HSE run on tetragonal SrTiO3 in I4/mcm, Mo on Ti's site, charge 0, spin 1, about C4h symmetry, nucleus: Ti with 6 O at 1.93 to 2.00 Å, 3.93 Å from the atom with the most spin, mean of 4 alike (remark: hardly checked against measurements for such a metal; much of the isotropic part may be the PAW potential's error; some of the distortion may be the host's own; the orbital term is left out, and may be large) finished: ⁴⁷Ti Fermi contact term a_iso = 1.07 MHz
optB88-vdW//rev-vdW-DF2 run on elementary step AlH2(ads) + CuCl(ads) → AlH2Cl(ads) + Cu(ads) on η2-CuAl(001) (Al/Cu termination, axes b < c < a) (remark: this method puts whole depositions too far uphill) finished: reaction energy E_rxn, non-interacting separate adsorbates = 0.15 eV
r²SCAN+rVV10 run on Ti(OiPr)4 adsorbed on Si0.5Ge0.5(100), with OH on each dimer's Si and H on its Ge, on alternate sides of the row, coverage 0.41 per nm², intact (remark: one random arrangement of the alloy) finished: shortest H···O hydrogen-bond distance (surface O-H donor) = 1.70 angstrom, maximum adsorption-induced Ti–O bond length change = -0.032 angstrom, maximum adsorption-induced C–O bond length change = 0.024 angstrom
r²SCAN run on an extra O atom in amorphous Ti35Al15N50, in one cell, at the highest saddle of the easiest endless path, with nearby atoms Al 1.75, Al 1.81, Al 1.93, Al 2.18 Å away (remark: a learned potential made the glass; no mode is imaginary here, as the unstable one also moves the host) finished: lowest of the three normal-mode frequencies of oxygen in a rigid host = 338 cm^-1, median of the three oxygen vibration frequencies in the frozen-host approximation = 415 cm^-1, O vib. freq. (highest of 3, fixed host) = 807 cm^-1
GGA-PBEsol run on perovskite SrZrO3 with 1 substitutional In_Zr and 1 interstitial H in 8 formula units, most favorable arrangement found, cell and ions relaxed, space group P1, referred to pseudo-cubic axes a ≤ b ≤ c (remark: not checked against measurements; includes local shifts around the defects) finished: average polar displacement of Zr along a = 0.010 angstrom, mean Zr polar displacement ⟨u_b⟩ = 0.005 angstrom, mean polar displacement Δ_Zr along c = 0.021 angstrom
r²SCAN run on amorphous In-Ga-O with In:Ga = 3:1, O atom (bonded to 2 In and 2 Ga; 3.59 Å from the defect) at an O vacancy holding two H (charge +2; as one H on metal and a hydroxyl; the missing O was bonded to 2 In and 2 Ga; nearest metals Ga at 1.8 Å, In at 2.4 Å, Ga at 2.4 Å, In at 2.4 Å and Ga at 3.4 Å) (remark: such values missed their lab check; a learned potential made the glass) finished: ¹⁷O quadrupolar coupling constant C_Q = -1.98 MHz, η (EFG) = 0.86
LAK + defect scattering theory run on YAl3 in P63/mmc, #194, (C_i + V_Y) complex (remark: not checked against measurements; probably only metastable against splitting into two defects; another form has nearly the same energy) finished: isotropic average of the dilute-limit defect resistivity per at.% = 49.6 μΩ cm per at.%
GGA-PBEsol run on perovskite BaZrO3 with 2 Na for Ba and 1 O vacancy in 8 formula units, lowest arrangement found, stress-free, space group Pmm2, pseudocubic axes a ≤ b ≤ c (remark: not checked against measurements; includes local shifts around the defects) finished: average polar displacement of Zr along a = 0.022 angstrom, mean Zr polar displacement ⟨u_b⟩ = 0.000 angstrom, mean polar displacement Δ_Zr along c = 0.000 angstrom
r²SCAN+rVV10 run on amorphous HfO2 slab bearing 6.7 OH per square nanometer of surface, gain peak (mostly the O-H stretch of weakly hydrogen-bonded OH bonded to two Hf) in the infrared difference spectrum (after less before, reacting groups only, field normal to the surface, 20 cm-1 line width) of the step O-H* + SiMe3(NMe2) → O-SiMe3* + HNMe2, A_cell = 1.2 nm² (remark: not checked against measurements; one small patch, and a learned potential made the glass; the product may have lower forms) finished: IR intensity increase ΔI per cell, as one line of the same peak height = 120 km/mol
r²SCAN run on amorphous In-Ga-Zn-O (In:Ga:Zn = 1:3:2), O atom (of a hydroxyl; neighbours Ga at 1.95 Å (which has 5 O), Ga at 1.99 Å (5 O); H at 0.974 Å; 0.97 Å from the defect) at interstitial H (charge +1; as a hydroxyl; nearest metals Ga at 2.5 Å, Ga at 2.5 Å, Ga at 3.3 Å, Zn at 3.4 Å and Ga at 3.5 Å) (remark: not checked against measurements; a learned potential made the glass; without the cell's charged background, about 0.2 eV higher per unit of positive charge; with the core hole its sign may differ) finished: O 1s XPS binding energy shift (initial-state approximation) referenced to the mean of all O sites in the defect-free film = 1.30 eV, ΔE_B(O 1s, initial state) with respect to the same site in the defect-free cell = 1.62 eV
r²SCAN+rVV10 run on SiH2I2 on clean MgO(100), molecular adsorption, coverage 0.71 nm⁻² finished: Q_Bader(adsorbate), net = -0.07 e, adsorption-induced change in vacuum level, ΔE_vac = 1.12 eV
PBEsol on HSE06 geometries run on Si (silicon), (Al_Si + Au_Si) complex, charge 0, spin 1, about C3v symmetry, nucleus: Au with 3 Si at 2.42 Å and 1 Al at 2.56 Å, part of the defect and with the most spin (remark: the ground state is unsure) finished: atomic spin population (Voronoi partitioning) = 0.254 electrons
ωB97M(2) with measured sublimation enthalpies run on the reaction Ir(EtCp)(chd)(g) + 4.633 N2H4(g) → Ir(s) + 139/15 HCN(g) + 17/3 H2(g) + 56/15 CH4(g), chd: 1,3-cyclohexadiene (remark: the same calculation in ωB97M-V missed its lab check) finished: ΔH_rxn(298 K) = 4.17 eV
r²SCAN run on W at the Σ7 symmetric tilt GB with (321) boundary plane and [-111] rotation axis in fcc Rh, most compressed Rh substitutional site, solute coverage 1/0.81 nm⁻² (remark: this method missed its lab check) finished: segregation energy from substitutional solution in bulk rhodium (negative when the solute is bound) = -0.01 eV
PBEsol ΔSCF on r²SCAN+rVV10 geometries run on amorphous Si3N4 with surface densities of 4.3 F per nm² and 4.3 NH per nm², C atom (bonded to 3 H and N; one of 2 alike) of intact adsorbed HNMe2, adsorbate coverage of 0.86 per nm² (remark: its lab check passed, but had no case like this; one small patch, and a learned potential made the glass; the surface is metastable, as it has a lower form) finished: C 1s BE (vs. E_vac of the adsorbate-free surface, one-point calibration to experiment) = 291.45 eV
PBEsol ΔSCF on r²SCAN+rVV10 geometries run on clean Ge(100)-p(2×2) with buckled dimers, C atom (in C2H5; bonded to 3 H and C; one of 2 alike) of the adsorbed product of the step ZnEt* → Zn* + Et* (earlier: ZnEt2 dissociates at its bond to Et), adsorbate coverage of 0.78 per nm² (remark: not checked against measurements; the product may have lower forms) finished: ΔE_B(C 1s) versus C bonded to 3 H and C in ZnEt2 vapour = -0.98 eV
r²SCAN run on amorphous Ga-Zn-O with Ga:Zn = 1:5, Zn atom (bonded to 4 O; 3.71 Å from the defect) at an O vacancy (charge 0; the missing O was bonded to 2 Ga and 1 Zn; nearest metals Ga at 1.3 Å, Ga at 1.5 Å, Zn at 2.6 Å, Zn at 3.1 Å and Zn at 3.1 Å) (remark: not checked against measurements; a learned potential made the glass; with the core hole its sign may differ) finished: Zn 1s XPS binding energy shift (initial-state approximation) referenced to the mean of all Zn sites in the defect-free film = 0.06 eV, ΔE_B(Zn 1s, initial state) with respect to the same site in the defect-free cell = -0.04 eV
r²SCAN+rVV10 run on one Cs adatom on free-standing monolayer 1H-MoS2 with a 21.8° pentagon-heptagon tilt boundary containing S-S bonds, transition state for permeation through the layer finished: d_⊥ from the sheet mid-plane = 0.00 angstrom, net atomic charge of Cs from Bader analysis = 0.61 e, r_min(Cs–Mo) = 2.58 angstrom, r_min(Cs–S) = 2.83 angstrom, deformation energy of the sheet = 4.80 eV
r²SCAN+rVV10 run on bare molybdenum (110) substrate, band of the symmetric Mo-N stretch of N bonded to two C and two Mo (mixed with the motion of the slab's own bonds; one mode per cell) at the reacting site before the step NMe2* → NMe* + CH3* (earlier: NMe2 is adsorbed alone), A_cell = 1.1 nm² (remark: not checked against measurements) finished: out-of-plane IR intensity per cell = 2.0 km/mol
DD-r²SCAN + one-dimensional multiphonon theory with HSE06 coupling run on alpha-Al2O3 in R-3c, As on O's site, net spin 0 μB at charge +1 and 1 μB at charge 0 (remark: a lower electronic state was found; one vibration describes it poorly; other routes probably dominate; depends on where the coupling is taken; such values missed their lab check badly, and real capture can be far faster) finished: direct multiphonon-emission cross section for conduction-band electron capture at 300 K, q = +1 = 6e-24 cm²
PBE0-D3(BJ)/SMD//B3LYP-D4 run on acid-hydrolytic rupture of the Si–N linkage of Si(NH2)3-NH2 (a molecular model of silicon nitride) by H3O⁺ in aqueous media, 1 M etchant, no further explicit water, associative path (remark: this method missed its lab check; with so few waters the separated reactants lie too high, so the etchant seems too reactive) finished: ΔG of the reactant complex vs. separated reactants (25 °C) = -105.2 kJ mol⁻¹, Gibbs free energy of the first transition state (Si-O bond formation and H transfer) relative to the separated reactants at 25 °C = -45.9 kJ mol⁻¹, free energy of the adduct intermediate relative to the isolated reactants at 25 °C = -165.0 kJ mol⁻¹, Gibbs free energy change ΔG on going from the separated reactants to the second TS (Si–N scission) at 25 °C = -126.8 kJ mol⁻¹, Gibbs free energy of the product complex relative to the separated reactants at 25 °C = -156.7 kJ mol⁻¹
r²SCAN run on pristine CsCl-type RuAl crystal, strained along the (111) normal at 0 K, transverse cell clamped, shear-free, in the smallest cell so no slip can occur (remark: not checked against measurements; a magnetic state lies lower at the highest stress) finished: ideal tensile strength (maximum normal stress) = 33.3 GPa
TASK on r²SCAN geometries run on cubic SrTiO3 (Pm-3m) with Ce on 6.25% of the Sr sites (1.0×10²¹ cm⁻³), periodic array of neutral dopants, at the undoped r2SCAN lattice, no spin-orbit coupling (remark: the same calculation in HSE06 missed its lab check; forms that distort the whole host were lower) finished: calculated change in the gap between the host-like VBM and CBM on doping = 0.137 eV
r²SCAN on HSE06 geometries run on 4H-silicon carbide in P63mc, #186, silicon-site vanadium next to a silicon monovacancy, 4H polytype, charge -2, spin 1/2, on the hexagonal site of Si and the quasi-cubic site of Si, about C1 symmetry, nucleus: V with 4 C at 1.77 to 2.08 Å, part of the defect, 4.38 Å from the atom with the most spin (remark: the ground state is unsure) finished: atomic spin population (Voronoi partitioning) = -0.034 electrons